Calculated properties

orthorhombic AuSn (Cmcm, orthorhombic) | MACE-MPA-0 (machine-learned potential) (remark: doubtful: it relaxed to a cell whose proportions differ from the given one's by over 8%) | energy relative to the P63/mmc phase 14.56 meV atom⁻¹